At the r2SCAN+rVV10 level, the Pd(111) surface carrying 5.1 adsorbed hydrogen atoms per nm², with no termination before adsorption (0.79 nm² cell) (remark: from a provisional projection; its electronic state is in doubt; r2SCAN+rVV10's magnetism here may be an artefact) shows a mean ICOHP of the intact back bonds to Pd before the modification (surface Pd bonded to 1 H of the added atoms) of -0.91 eV and a mean ICOHP of the intact back bonds to Pd after the modification (surface Pd bonded to 1 H of the added atoms) of -0.84 eV.